the aqueous cleavage of the Si-O bond of Si(OH)3-OSi(OH)F2 (a cluster model of SiO2) by OH⁻ (3 further explicit waters, etchant at 1 mol/L, associative path) was studied in ωB97M-V/C-PCM//B3LYP-D4 (remark: this method missed its lab check), where its ΔG‡ at 25 °C (maximum rise in G from the reactants or any prior minimum) equals 73.5 kJ mol⁻¹ and its log₁₀(k$_{TST}$/s⁻¹) per bond (25 °C, [etchant] = 1 M) equals -0.1.

Within DLPNO-CCSD(T)/CBS//B3LYP-D4 plus ωB97M-V/SMD solvation, the aqueous cleavage of the Si-C bond of Si(OH)3-CH2SiH3 (a cluster model of SiC or SiCO) by water (3 further explicit waters, in pure water, associative path) (remark: this method missed its lab check) is found to have a ΔG‡ at 25 °C (maximum rise in G from the reactants or any prior minimum) of 194.1 kJ mol⁻¹ and a log10 of the Eyring rate constant per bond (s⁻¹) in pure water at 25 °C of -21.2.

Within LC-ωPBE-D3(BJ)/SMD//B3LYP-D4, the aqueous cleavage of the Si-F bond of SiH2(SiH3)-F (a cluster model of silicon after a halogen's etch) by acid hydrolysis with H3O⁺ (3 further explicit waters, etchant at 1 mol/L, associative path) (remark: this method missed its lab check; probably too high, as the hydronium must stay beside the bond) is found to have a ΔG‡ at 25 °C (maximum rise in G from the reactants or any prior minimum) of 69.0 kJ mol⁻¹ and a log₁₀(k$_{TST}$/s⁻¹) per bond (25 °C, [etchant] = 1 M) of 0.7.

the aqueous cleavage of the Ge-H bond of GeH(GeH3)2-H (a cluster model of germanium) by HF2⁻ (4 further explicit waters, etchant at 1 mol/L, direct path with no adduct) was studied in PBE0-D3(BJ)/SMD//B3LYP-D4 (remark: this method missed its lab check; ωB97M-V's barriers for Ge and SiGe are far above those from measured etch rates), where its ΔG‡ at 25 °C (maximum rise in G from the reactants or any prior minimum) equals 133.8 kJ mol⁻¹ and its log₁₀(k$_{TST}$/s⁻¹) per bond (25 °C, [etchant] = 1 M) equals -10.6.

the aqueous cleavage of the Si-B bond of SiH2(OH)-BH3⁻ (a cluster model of boron-doped silicon) by water (adduct-free direct route in pure H₂O, 3 explicit waters in addition to the reactants) was studied in ωB97M-V/SMD//B3LYP-D4 (remark: this method missed its lab check), where its ΔG‡ at 25 °C (maximum rise in G from the reactants or any prior minimum) equals 146.5 kJ mol⁻¹ and its log10 of the Eyring rate constant per bond (s⁻¹) in pure water at 25 °C equals -12.9.

F⁻-induced Si–N bond scission in Si(NH$_2$)$_2$F-NHSiH$_3$ (a cluster representing silicon nitride) in water (1 M etchant, 4 more waters treated explicitly, associative channel, distinct from the lowest-lying path found) was studied in ωB97M-V/SMD//B3LYP-D4 (remark: this method missed its lab check; ωB97M-V's Si-N barriers are far below those from measured etch rates), where its ΔG‡ at 25 °C (maximum rise in G from the reactants or any prior minimum) equals 76.8 kJ mol⁻¹.

Within r²SCAN-D4/SMD//B3LYP-D4, Al–O bond cleavage in Al(OH)$_2$(H$_2$O)-OAl(OH)$_2$(H$_2$O) (a cluster model of Al$_2$O$_3$) by H$_2$SO$_4$ in aqueous solution (3 more waters included explicitly, 1 mol dm⁻³ etchant with its components already associated, metal first takes up the new ligand) (remark: this method missed its lab check; the metal has fewer neighbors than in many solids, so may react far more easily than its film; the metal may hold too few waters; ωB97M-V's barriers on metals are below measured ones; forms with a further bridge, which can be much lower, were left out) is found to have a ΔG‡ at 25 °C (maximum rise in G from the reactants or any prior minimum) of 58.8 kJ mol⁻¹ and a log10 of the per-bond transition state theory rate in s⁻¹ at 25 °C with 1 M preformed etchant complex of 2.5.

the aqueous oxidation of the Ge-H bond of Ge(GeH3)(OH)2-H (a cluster model of germanium) by HO2⁻ (3 further explicit waters, etchant at 1 mol/L, multistep oxidation) was studied in ωB97M-V/C-PCM//B3LYP-D4 (remark: this method missed its lab check; probably too high, as this functional overestimates saddles with a long O-O bond; ωB97M-V's barriers for Ge and SiGe are far above those from measured etch rates), where its ΔG‡ at 25 °C (maximum rise in G from the reactants or any prior minimum) equals 94.5 kJ mol⁻¹ and its log₁₀(k$_{TST}$/s⁻¹) per bond (25 °C, [etchant] = 1 M) equals -3.8.

the aqueous cleavage of the Ga-O bond of Ga(OH)2(H2O)-OSn(OH)3 (a cluster model of an oxide of In, Ga, Zn or Sn, such as IGZO or ITO) by oxalic acid (3 additional explicit H₂O, etchant at 1 mol L⁻¹, path starting with binding of the new group at the metal center) was studied in ωB97M-V/C-PCM//B3LYP-D4 (remark: this method missed its lab check; the metal has fewer neighbors than in many solids, so may react far more easily than its film; the metal may hold too few waters; ωB97M-V's barriers on metals are below measured ones; forms with a further bridge, which can be much lower, were left out), where its ΔG‡ at 25 °C (maximum rise in G from the reactants or any prior minimum) equals 62.2 kJ mol⁻¹ and its log₁₀(k$_{TST}$/s⁻¹) per bond (25 °C, [etchant] = 1 M) equals 1.9.

Ga-P bond oxidation in an aqueous medium with H$_2$O$_2$ as the oxidizing agent (GaP represented by a Ga(OH)$_2$(H$_2$O)-PH$_2$ cluster) (3 additional explicit water molecules, 1 M etchant, stepwise oxidation) was studied in DLPNO-CCSD(T)/CBS//B3LYP-D4 plus ωB97M-V/SMD solvation (remark: this method missed its lab check; the metal has fewer neighbors than in many solids, so may react far more easily than its film; the metal may hold too few waters; ωB97M-V's barriers on metals are below measured ones), where its ΔG‡ at 25 °C (maximum rise in G from the reactants or any prior minimum) equals 98.2 kJ mol⁻¹ and its log₁₀(k$_{TST}$/s⁻¹) per bond (25 °C, [etchant] = 1 M) equals -4.4.

the aqueous cleavage of the Si-Sn bond of SiH3-SnH3 (a cluster model of SiGeSn) by water (3 further explicit waters, in pure water, direct path with no adduct) was studied in ωB97M-V/C-PCM//B3LYP-D4 (remark: this method missed its lab check), where its ΔG‡ at 25 °C (maximum rise in G from the reactants or any prior minimum) equals 77.9 kJ mol⁻¹ and its log10 of the Eyring rate constant per bond (s⁻¹) in pure water at 25 °C equals -0.9.

the aqueous cleavage of the Si-Ge bond of SiF3-GeH3 (a cluster model of SiGe) by F⁻ (3 further explicit waters, etchant at 1 mol/L, associative path) was studied in r²SCAN-D4/SMD//B3LYP-D4 (remark: this method missed its lab check; ωB97M-V's barriers for Ge and SiGe are far above those from measured etch rates), where its ΔG‡ at 25 °C (maximum rise in G from the reactants or any prior minimum) equals 43.9 kJ mol⁻¹ and its log₁₀(k$_{TST}$/s⁻¹) per bond (25 °C, [etchant] = 1 M) equals 5.1.